Calculations on Co5RuGe2Si (space group Amm2) with r2SCAN+rVV10 yield a net moment of 0.77 μB/atom.

With GGA-PBEsol, we obtain for a (100)-oriented surface of ScMn2Al5 (space group I4/mmm, no. 139) (3.9 Å thick) (remark: doubtful) a density of states within about 0.2 eV of the Fermi level of 0.859 states/eV per atom.

With GGA-PBEsol, we obtain for a (010)-oriented surface of potassium tetrafluoromanganate(III) (space group P2_1/c, no. 14) (7.7 Å thick) a net moment of 0.67 μB/atom.

With r²SCAN, we obtain for a (010)-oriented surface of Hf3NbCN2 (space group Imm2, no. 44) (11.3 Å thick) a mean distance to the nearest neighbour of 2.192 Å, a distance between the film's outermost nuclei of 9.382 Å and a shortest distance between two atoms of 2.132 Å.

Calculations on Cd_Ni in PdNiGe (space group P4/nmm, no. 129) (site fraction 1/8) with r²SCAN yield a density of states within about 0.4 eV of the Fermi level of 0.364 states/eV per atom.

Calculations on IrPb (space group Cmcm, no. 63) with r²SCAN yield a calculated band gap of 0.00 eV.

Calculations on Zn2CdS2Se (space group Cmc2_1, no. 36) with GGA-PBEsol yield an onset of strong absorption (10 per μm) of 3.189 eV, a reflectance at 589 nm of 22.60 %, a refractive index at 589 nm of 2.789, an extinction coefficient at 589 nm of 0.236, a refractive index at 193 nm of 2.362 and an extinction coefficient at 193 nm of 2.049.

With GGA-PBEsol, we obtain for a (11-20)-oriented surface of LaSnSbO6 (space group P312, no. 149) (5.3 Å thick) an ionization energy of 7.04 eV.

With HSE, we obtain for the (110) surface of Co2Hf3Si4 (space group C2/m) (7.1 Å film) a work function of 3.65 eV.

With r²SCAN, we obtain for Cr substituting for Nb in Nb2Pd9Sb (space group P4/mmm) (1 in 4) a lattice constant a of 3.958 Å, a lattice constant c of 11.93 Å, a mean distance from the doped site to its 12 nearest neighbours of 2.787 Å and a change in volume per atom of -0.888 %.

Calculations on a (010)-oriented film of HfCo6Zn5 (thickness ≈ 12 Å, indexed as {110} in the underlying cubic cell, Hg substituted for the outermost Zn) with N12 yield a density of states within about 0.2 eV of the Fermi level of 0.975 states/eV per atom, a spin polarisation near the Fermi level of -49.88 % and a largest spin moment on one atom of 1.005 μB.

Calculations on V_Sc^× (14-fold site) in Sc5Si2As (space group Fmmm, no. 69) (32-atom simulation cell) with GGA-PBEsol (remark: doubtful: it relaxed to a cell whose proportions differ from the given one's by over 8%) yield a density of states within about 0.4 eV of the Fermi level of 1.064 states/eV per atom.

Calculations on Nb2W2STe7 (space group P3m1, no. 156) with vdW-DF2 yield a density of states within about 0.4 eV of the Fermi level of 0.508 states/eV per atom.

Calculations on HfTiVSe6 (space group Cm, no. 8) with r²SCAN yield a net moment of 0.14 μB/atom.

Calculations on Nb2Cr3Mo (space group R-3m) with r²SCAN yield a density of 8.284 g/cm³, a mean distance to the nearest neighbour of 2.627 Å, a lattice constant a of 4.960 Å, a lattice constant c of 12.36 Å, a mean distance from Cr to its 6 nearest neighbours of 2.489 Å and a mean distance from Mo to its 6 nearest neighbours of 2.508 Å.

With r²SCAN, we obtain for Tl3AgH4 (space group Imm2, no. 44) a median energy of the optical transitions of 3.012 eV.

Calculations on Au_Bi in Sc4GeCBi (space group P2_1/m, no. 11) (site fraction 1/4) with GGA-PBEsol yield a density of states within about 0.4 eV of the Fermi level of 0.478 states/eV per atom.

With DFT-LDA, we obtain for Se_Cl in Y2H2ClI3 (space group P3m1, no. 156) (site fraction 1/4) (remark: doubtful: it includes the strain energy of another functional's geometry) a substitution energy of 2.92 eV.

Calculations on Ru_Ir in V6IrNi (space group Pm-3, no. 200) (site fraction 1/4) with DFT-LDA (remark: doubtful: it includes the strain energy of another functional's geometry) yield a substitution energy of 0.92 eV.

With HSE, we obtain for a (110)-oriented surface of Mn3FeNi2 (space group P4/mmm, no. 123) (4.0 Å thick) a calculated band gap of 0.00 eV.

With r2SCAN+rVV10, we obtain for a (11-20)-oriented surface of InGa4P4As (space group R3m, no. 160) (7.9 Å thick) a surface energy of 0.90 J/m2.

With MS-B86bl, we obtain for HfUN2 (space group P4/mmm, no. 123) a density of states within about 0.4 eV of the Fermi level of 0.853 states/eV per atom and an energy of mixing from UN and HfN in the Fm-3m structure of -12.20 meV/atom.

When Ti (P63/mmc) is measured, the work function is 4.33 eV (approximate). With GGA-PBEsol, we obtain for the (10-11) surface of Ti (space group P6/mmm) (11.4 Å film) a work function of 4.05 eV.

Calculations on H_i^× in palladium monotelluride (space group R-3m, no. 166) (28-atom simulation cell) with HSE yield a density of states within about 0.4 eV of the Fermi level of 0.401 states/eV per atom.